First-principles data

reaction Rh(C2H4)2(acac)* → Rh(CH3C(O)CHC(CH2)O)(C2H4)2* + H* on Rh(211) precovered with 7.3 CO per nm², 1.78 nm² cell, acac: acetylacetonate / harmonic transition-state theory on r2SCAN+rVV10//rev-vdW-DF2 (remark: the same calculation in rev-vdW-DF2 missed its lab check on clean surfaces' barriers; the slab's lower magnetic state isn't used; may be too fast, as any rise to the separated fragments isn't counted) / lg(k<sub>fwd</sub>/s⁻¹) at 200 °C: 9.7 / lg(k<sub>fwd</sub>/s⁻¹) at 300 °C: 10.1 / lg(k<sub>fwd</sub>/s⁻¹) at 400 °C: 10.4 / decadic logarithm of the reactive sticking coefficient at 300 °C in the absence of blocking by the layer: 0.0
Zr(CH<sub>3</sub>)Cl<sub>3</sub>* + H* ⟶ ZrCl<sub>3</sub>* + CH<sub>4</sub>* on the Al-terminated (110) slab of ZrAl<sub>3</sub> in the D0₂₃ structure / harmonic transition-state theory on RPBE//rev-vdW-DF2 / common logarithm of the rate constant of the forward reaction in s⁻¹ per site, at 200 °C and unit coverages: 4.5 / common logarithm of the rate constant of the forward reaction in s⁻¹ per site, at 300 °C and unit coverages: 6.1 / common logarithm of the rate constant of the forward reaction in s⁻¹ per site, at 400 °C and unit coverages: 7.2 / log10 of the reverse rate coefficient in s⁻¹ per surface site at 300 °C, for unit coverages of the reacting species: 3.2
the reaction Al(C2H5)2(Cp)* → Al(C2H5)(Cp)* + C2H5* on Al-terminated RuAl(100) / harmonic transition-state theory on r2SCAN+rVV10//rev-vdW-DF2 (remark: the same calculation in rev-vdW-DF2 missed its lab check on barriers; an adsorbate's ring lies on the surface, and has nearly left its metal) / lg(k<sub>fwd</sub>/s⁻¹) at 200 °C: 4.1 / lg(k<sub>fwd</sub>/s⁻¹) at 300 °C: 5.7 / lg(k<sub>fwd</sub>/s⁻¹) at 400 °C: 6.8
NiCl<sub>2</sub>* dissociation to NiCl* + Cl* on the (100) face of Ni-terminated δ-Ni<sub>2</sub>Si, axes chosen so that b < a < c, carrying 13.4 Si per nm², periodic surface cell of 1.05 square nanometres / harmonic transition-state theory on RPBE//rev-vdW-DF2 (remark: the surface itself rearranges; it may split as it lands; the saddle is mainly another motion than the bond's breaking) / lg(k<sub>fwd</sub>/s⁻¹) at 200 °C: 9.9 / lg(k<sub>fwd</sub>/s⁻¹) at 300 °C: 10.4 / lg(k<sub>fwd</sub>/s⁻¹) at 400 °C: 10.6